Calculated properties

RPBE predicts that rhombohedral barium titanate (R3m) (remark: doubtful: it includes the strain energy of another functional's geometry) has an E − E(Amm2) of -0.88 meV/atom.

rSCAN predicts that Pb2SSe (R-3m) (remark: doubtful: it includes the strain energy of another functional's geometry) has an E − E(Amm2) of -46.10 meV/atom.

RPBE predicts that BaCaZr2O6 (Imm2) (remark: doubtful: it includes the strain energy of another functional's geometry) has an E − E(Amm2) of -17.42 meV/atom.

PBE gives cubic lead zirconate an E − E(Amm2) of 33.72 meV/atom.

PET-OMat-S (machine-learned potential) predicts that strontium titanate (P4mm) has an E − E(Amm2) of 0.73 meV/atom.

PET-OMat-S (machine-learned potential) gives NiAl (Amm2) (started as Pm) an E − E(Amm2) of 0.00 meV/atom.

SCAN gives ordered PbHf0.5Ti0.5O3 (R3m) (remark: doubtful: it includes the strain energy of another functional's geometry) an E − E(Amm2) of -1.86 meV/atom.

r²SCAN predicts that ordered SrZr0.5Hf0.5O3 (P4mm) (remark: doubtful: it includes the strain energy of another functional's geometry) has an E − E(Amm2) of 0.33 meV/atom.

PBEsol predicts that SiSn (Pm-3m) (remark: doubtful: it includes the strain energy of another functional's geometry) has an E − E(Amm2) of 105.9 meV/atom.

r²SCAN predicts that ordered PbZr0.5Ti0.5O3 (R3m) (remark: doubtful: it includes the strain energy of another functional's geometry) has an E − E(Amm2) of -5.15 meV/atom.

MEAM (force field) predicts that CoFe (Cmmm) has an E − E(Amm2) of 4.19 meV/atom.

SevenNet-0 (machine-learned potential) predicts that Ba2O6SnTi (Fm-3m) has an E − E(Amm2) of 1.47 meV/atom.

MACE-MPA-0 (machine-learned potential) gives TaW (Pm-3m) an E − E(Amm2) of -33.02 meV/atom.

r²SCAN+SOC gives ordered HgS0.5Se0.5 (R-3m) (remark: doubtful: it includes the strain energy of another functional's geometry) an E − E(Amm2) of -79.44 meV/atom.

MACE-MPA-0 (machine-learned potential) predicts that rubidium tantalate (R3m) has an E − E(Amm2) of -0.02 meV/atom.

PBE gives rhombohedral KNbO3 (R3m) (remark: doubtful: it includes the strain energy of another functional's geometry) an E − E(Amm2) of -0.33 meV/atom.